First-principles data

Within r²SCAN, Zr6Zn23Si (Fm-3m, no. 225) is found to have an average volume per atom of 15.4 A^3/atom.
PdSO4 (P42/m, no. 84) was studied in r²SCAN, where its average volume per atom equals 13.7 A^3/atom.
Ta3VGe2C2 (P3m1, no. 156) was studied in r²SCAN, where its average volume per atom equals 13.6 A^3/atom.
Within r²SCAN, Fe3Pd2Pt2 (C2/m, no. 12) is found to have an average volume per atom of 14.1 A^3/atom.
Within r²SCAN, VMnAl (I4mm, no. 107) is found to have an average volume per atom of 13.9 A^3/atom.
Within r2SCAN+rVV10, CsTl2AsCl6 (R-3) is found to have an average volume per atom of 32.7 A^3/atom.
Within r2SCAN+U+rVV10, Mn2F7 (P-1) is found to have an average volume per atom of 13.2 A^3/atom.
La6RuZn5 (Immm, no. 71) was studied in r²SCAN, where its average volume per atom equals 25.7 A^3/atom.
YBiFe2O6 (R3, no. 146) was studied in r2SCAN+U, where its average volume per atom equals 12.0 A^3/atom.
Within r²SCAN, WNi2 (Immm) is found to have an average volume per atom of 12.1 A^3/atom.
Ni2InTe3 (P-3m1, no. 164) was studied in r2SCAN+rVV10, where its average volume per atom equals 22.4 A^3/atom.
KAgSn2Br6 (P1, no. 1) was studied in r2SCAN+rVV10, where its average volume per atom equals 31.6 A^3/atom.
Within r2SCAN+rVV10, Na2Pb3Te4 (C2/m) is found to have an average volume per atom of 37.4 A^3/atom.
C9H16O (P31, no. 144) was studied in r2SCAN+rVV10, where its average volume per atom equals 7.4 A^3/atom.
Within r²SCAN, LaMgGa2Al2 (P-3m1, no. 164) is found to have an average volume per atom of 20.7 A^3/atom.
Within r²SCAN, SrMgIrZn (R3m) is found to have an average volume per atom of 23.6 A^3/atom.
Ba3Mg2PuO9 (P-3m1) was studied in r²SCAN, where its average volume per atom equals 14.2 A^3/atom.
MgHf2Ti (P4/mmm, no. 123) was studied in r²SCAN, where its average volume per atom equals 21.0 A^3/atom.
TaFe4B2 (Cmmm, no. 65) was studied in r²SCAN, where its average volume per atom equals 10.5 A^3/atom.
ScNbC2 (P63/mmc, no. 194) was studied in r²SCAN, where its average volume per atom equals 11.8 A^3/atom.
Within r2SCAN+U, CrP2O7 (P21, no. 4) is found to have an average volume per atom of 12.4 A^3/atom.
Within r2SCAN+U, Tl2FeF6 (P-1, no. 2) is found to have an average volume per atom of 15.6 A^3/atom.
HfTi3Sb2 (Pmc21, no. 26) was studied in r²SCAN, where its average volume per atom equals 19.5 A^3/atom.
Ca2Au7Zn (P-4m2) was studied in r²SCAN, where its average volume per atom equals 20.8 A^3/atom.